First-principles data

crystal, system, theory, remark, polarization P from ionic displacements and formal charges [μC/cm2]
perovskite BaTiO3 with 1 Ba replaced by La and 1 O by N in a supercell of 8 formula units, "lowest arrangement found, stress-free, space group Cm, pseudocubic axes a ≤ b ≤ c", r2SCAN+rVV10, "not checked against measurements; the cell is polar, so this may be a frozen ferroelectric's response; includes local shifts around the defects", 22.2
Gd/F co-substituted rutile TiO2 (1 Ti-site Gd and 1 O-site F per 16 f.u.), "lowest arrangement found, stress-free, space group Cm, the ideal rutile cell's axes a ≤ b", r2SCAN+rVV10, "not checked against measurements; the rutile cell can't hold a distortion that may lower it; the cell is polar, so this may be a frozen ferroelectric's response; undoped rutile TiO2 comes out much too soft; includes local shifts around the defects", 8.6